Calculated properties

Calculations on H3SBr (R3m) (+3% uniaxial strain along [1-100], other dimensions held) with r²SCAN+D4 yield an energy relative to the unstrained cell of 1.405 meV/atom and a uniaxial stress, positive in tension of 1.012 GPa.

Calculations on ScNiAs (F-43m) (-1% biaxial strain in the (001) plane) with r²SCAN yield an energy relative to the unstrained cell of 2.685 meV/atom and a mean in-plane stress, positive in tension of -2.510 GPa.

Calculations on ordered ZnSe0.125Te0.875 (P3m1) (-3% equibiaxial strain in (10-10), other strain components zero) with PET-OMAD-S (machine-learned potential) yield an energy relative to the unstrained cell of 19.35 meV/atom and a mean in-plane stress, positive in tension of -4.070 GPa.

Calculations on Mg2Pd3Sb (P-3m1) (+2.4% biaxial strain in the (0001) plane, other dimensions held) with r²SCAN (remark: doubtful) yield an energy relative to the unstrained cell of 14.85 meV/atom.

Calculations on HgTe (F-43m) (+3% uniaxial strain along [111], other dimensions held) with DFT-LDA yield an energy relative to the unstrained cell of 6.379 meV/atom and a uniaxial stress, positive in tension of 2.223 GPa.

With PET-OMat-S (machine-learned potential), we obtain for Pd4Se (P-42_1c) (ε_biax = -2% in the (001) plane) an energy relative to the unstrained cell of 5.235 meV/atom and a mean in-plane stress, positive in tension of -2.414 GPa.

Calculations on YTeH (P-6m2) (-3.6% [0001] uniaxial strain, lateral dimensions fixed) with r²SCAN yield an energy relative to the unstrained cell of 12.95 meV/atom and a uniaxial stress, positive in tension of -5.936 GPa.

Calculations on GaAl2PAs2 (I-4m2) (ε_biax = +2.4% in the (001) plane) with GFN1-xTB (tight binding) yield an energy relative to the unstrained cell of 6.631 meV/atom and a mean in-plane stress, positive in tension of 1.916 GPa.